Calculated properties

crystal; symmetry; system; theory; result; experimental value
hexagonal BaAlBO₃F₂; P6₃/m; at 4 GPa; HSE06+BSE; "binding energy of the lowest direct exciton 1.768 eV; energy of the lowest bright exciton 7.794 eV; refractive index at 589 nm with excitons 1.727"; -
tetragonal CHN; I4mm; at 3 GPa; HSE06+BSE; "binding energy of the lowest direct exciton 3.156 eV; energy of the lowest bright exciton 5.860 eV; refractive index at 589 nm with excitons 1.738"; -
Ne; Im-3m; +2% biaxial strain in the (001) plane; HSE06+BSE; "binding energy of the lowest direct exciton 3.930 eV; energy of the lowest bright exciton 10.76 eV; refractive index at 589 nm with excitons 1.164"; unstrained Ne (solid, Fm-3m): exciton binding energy = 4.12 eV (n=1 bulk exciton, J=1/2, gap minus n=1 energy)
Fr2NiH4; I4/mmm; -; HSE06+BSE; "binding energy of the lowest direct exciton 1.740 eV; energy of the lowest bright exciton 1.686 eV; onset of strong absorption (10 per μm) 1.672 eV"; -